With r²SCAN, we obtain for MgHgZn3Se5 (R3m) (on the lattice of MgHgZn3S5) a mean distance to the nearest neighbour of 2.372 Å and a mean distance from the Se site to its 4 nearest neighbours of 2.407 Å.
With r²SCAN, we obtain for VB₂ (R-3m, no. 166) (+1.6% uniaxial strain along [0001], other dimensions held) a mean distance to the nearest neighbour of 1.879 Å, a shortest distance from B to its first shell of neighbours of 1.694 Å and a longest distance from B to its first shell of neighbours of 1.790 Å.